First-principles data

HSE06 predicts that Cu1 Ge1 Ti1 (P4/nmm, No. 129) has a density of states N(E) averaged over approximately E_F ± 0.2 eV of 0.348 states/eV per atom.

r2SCAN predicts that Cu4 Ni2 Y1 (I4/mmm, No. 139) has a density of states N(E) averaged over approximately E_F ± 0.2 eV of 0.476 states/eV per atom.

PBEsol gives TaNb6Pd (I4/mmm) a density of states N(E) averaged over approximately E_F ± 0.2 eV of 0.815 states/eV per atom, an arithmetic mean of the Voigt and Reuss shear moduli of 60.30 GPa, a Young's modulus (Voigt–Reuss–Hill average) of 163.9 GPa, an elastic stiffness constant C11 of 276.3 GPa, an elastic stiffness constant C12 of 155.3 GPa and an elastic stiffness constant C13 of 149.2 GPa.

PBEsol predicts that C2 Hf1 Zr1 (P4/mmm, No. 123) has a density of states N(E) averaged over approximately E_F ± 0.2 eV of 0.142 states/eV per atom, an arithmetic mean of the Voigt and Reuss shear moduli of 180.2 GPa, a Young's modulus (Voigt–Reuss–Hill average) of 434.3 GPa, an elastic stiffness constant C11 of 477.5 GPa, an elastic stiffness constant C12 of 150.9 GPa and an elastic stiffness constant C13 of 107.2 GPa.

OFR2 predicts that Au1 Cu1 La2 (R-3m, No. 166) (on the lattice of La2PtAu) has a density of states N(E) averaged over approximately E_F ± 0.2 eV of 1.715 states/eV per atom and a mean magnitude of the group velocity on the Fermi surface of 1.998 10⁵ m/s.

PBEsol gives Ga1 Rh1 Sr1 (P4/nmm, No. 129) (-1.5% biaxial strain in the (001) plane) a density of states N(E) averaged over approximately E_F ± 0.2 eV of 0.354 states/eV per atom, an E_strained − E_unstrained of 4.186 meV atom⁻¹ and an average in-plane stress (tensile positive) of -1.791 GPa.

HISS gives CdScSe2 (P4/mmm) a density of states N(E) averaged over approximately E_F ± 0.2 eV of 0.357 states/eV per atom and a mean magnitude of the group velocity on the Fermi surface of 7.161 10⁵ m/s.

HSE06 predicts that Ga3 In1 P2 Sb2 (P3m1, No. 156) (+1.5% biaxial strain in the (0001) plane) has a density of states N(E) averaged over approximately E_F ± 0.2 eV of 0.022 states/eV per atom, an E_strained − E_unstrained of 5.091 meV atom⁻¹ and an average in-plane stress (tensile positive) of 2.043 GPa.

HSE06 gives ZrCuIn (P63/mmc) (on the lattice of ZrAuIn) a density of states N(E) averaged over approximately E_F ± 0.2 eV of 0.282 states/eV per atom.

PBEsol predicts that Ag1 Ge1 Sb1 (F-43m, No. 216) (on the lattice of AgSnSb) has a density of states N(E) averaged over approximately E_F ± 0.2 eV of 0.294 states/eV per atom and a mean magnitude of the group velocity on the Fermi surface of 5.967 10⁵ m/s.

r2SCAN gives Ca2 Ge1 Pd1 (Amm2, No. 38) a density of states N(E) averaged over approximately E_F ± 0.2 eV of 0.557 states/eV per atom, a mean magnitude of the group velocity on the Fermi surface of 4.045 10⁵ m/s, an isotropically averaged Drude plasma energy of 3.614 eV and a mean ρ_0 × λ over crystal directions of 19.44 10⁻¹⁶ Ω m².

HSE06 gives Mo1 O6 Rb1 Se1 (P312, No. 149) (on the lattice of RbMoTeO6) (remark: doubtful: a missing or small moment may come from starting with too little spin, or none) a density of states N(E) averaged over approximately E_F ± 0.2 eV of 0.134 states/eV per atom.

PBEsol gives Co2 Sb2 Ta1 V1 (P-4m2, No. 115) a density of states N(E) averaged over approximately E_F ± 0.2 eV of 0.841 states/eV per atom, a spin polarization near the Fermi level of 89.48 % and a maximum local spin moment of 1.725 Bohr magnetons.

LDA predicts that Ge3 Pt6 Si1 (C2/m, No. 12) (+1.6% uniaxial strain along [100], other dimensions held) has a density of states N(E) averaged over approximately E_F ± 0.2 eV of 0.386 states/eV per atom.

optB88-vdW predicts that Hf4N2AsTe (P-6m2) has a density of states N(E) averaged over approximately E_F ± 0.2 eV of 0.387 states/eV per atom.

HSEsol predicts that Pd1 V1 (Pm-3m, No. 221) has a density of states N(E) averaged over approximately E_F ± 0.2 eV of 0.706 states/eV per atom and a maximum local spin moment of 2.403 Bohr magnetons.

OFR2 gives Cr2IrAu5 (I4/mmm) a density of states N(E) averaged over approximately E_F ± 0.2 eV of 0.603 states/eV per atom, a spin polarization near the Fermi level of 70.62 % and a maximum local spin moment of 3.627 Bohr magnetons.

N12 predicts that Ge1 Lu1 Ti1 (P4/nmm, No. 129) has a density of states N(E) averaged over approximately E_F ± 0.2 eV of 0.931 states/eV per atom.

r2SCAN predicts that Ca1 N1 Pd1 (P42/mmc, No. 131) has a density of states N(E) averaged over approximately E_F ± 0.2 eV of 0.428 states/eV per atom, an isotropically averaged Drude plasma energy of 4.407 eV, an intraband plasma energy for polarisation parallel to the basal plane of 5.336 eV, a mean ρ_0 × λ over crystal directions of 13.99 10⁻¹⁶ Ω m² and a ρλ figure of merit for basal-plane transport of 9.505 10⁻¹⁶ Ω m².

vdW-DF2 predicts that Ba2 O4 V1 (I4/mmm, No. 139) (+3% biaxial strain in the (100) plane, other dimensions held) has a density of states N(E) averaged over approximately E_F ± 0.2 eV of 0.429 states/eV per atom, a spin polarization near the Fermi level of 97.62 % and a maximum local spin moment of 0.923 Bohr magnetons.

LDA gives As1 Te1 Y1 (P4/nmm, No. 129) (at 3 GPa) a density of states N(E) averaged over approximately E_F ± 0.2 eV of 0.344 states/eV per atom.

optB88-vdW gives Cu1 Ni1 Ru1 Ta1 (I-4m2, No. 119) a density of states N(E) averaged over approximately E_F ± 0.2 eV of 0.598 states/eV per atom and a mean magnitude of the group velocity on the Fermi surface of 3.975 10⁵ m/s.

LDA gives N1 Zr1 (P-62m, No. 189) (+2.4% biaxial strain in the (0001) plane) a density of states N(E) averaged over approximately E_F ± 0.2 eV of 0.692 states/eV per atom, an E_strained − E_unstrained of 21.30 meV atom⁻¹ and an average in-plane stress (tensile positive) of 10.99 GPa.

WC predicts that La3GaC (Pm-3m) has a density of states N(E) averaged over approximately E_F ± 0.2 eV of 0.778 states/eV per atom.

BEEF-vdW predicts that C3 Hf1 W2 (P-3m1, No. 164) (on the lattice of HfNb2C3) has a density of states N(E) averaged over approximately E_F ± 0.2 eV of 0.496 states/eV per atom.

HSE06 predicts that Pd1 Sn1 (Cmcm, No. 63) has a density of states N(E) averaged over approximately E_F ± 0.2 eV of 0.268 states/eV per atom and a mean magnitude of the group velocity on the Fermi surface of 9.950 10⁵ m/s.

r2SCAN gives Cu3 Nb1 Ta1 Ti3 (P4mm, No. 99) a density of states N(E) averaged over approximately E_F ± 0.2 eV of 1.001 states/eV per atom.

OFR2 predicts that Nb2 Ru1 (I4/mcm, No. 140) has a density of states N(E) averaged over approximately E_F ± 0.2 eV of 1.047 states/eV per atom.

mBEEF gives Nb1 Re2 Zr1 (P4/mmm, No. 123) (+2.25% shear strain between [100] and [001]) a density of states N(E) averaged over approximately E_F ± 0.2 eV of 0.561 states/eV per atom, a mean magnitude of the group velocity on the Fermi surface of 5.643 10⁵ m/s, an E_strained − E_unstrained of 2.495 meV atom⁻¹ and a shearing stress (τ) of 2.203 GPa.

LDA gives Ge2 Hg1 Ni1 Y1 (I-4m2, No. 119) (+1.5% biaxial strain in the (001) plane) a density of states N(E) averaged over approximately E_F ± 0.2 eV of 0.257 states/eV per atom, an E_strained − E_unstrained of 3.372 meV atom⁻¹ and an average in-plane stress (tensile positive) of 1.940 GPa.

TPSS predicts that Ir2PtNi (I-4m2) has a density of states N(E) averaged over approximately E_F ± 0.2 eV of 1.175 states/eV per atom and a mean magnitude of the group velocity on the Fermi surface of 3.373 10⁵ m/s.

HSE06 predicts that Al2 Ti3 Zn1 (P4/mmm, No. 123) has a density of states N(E) averaged over approximately E_F ± 0.2 eV of 0.527 states/eV per atom, an arithmetic mean of the Voigt and Reuss shear moduli of 81.51 GPa, a Young's modulus (Voigt–Reuss–Hill average) of 198.7 GPa, an elastic stiffness constant C11 of 224.6 GPa, an elastic stiffness constant C12 of 58.02 GPa and an elastic stiffness constant C13 of 75.91 GPa.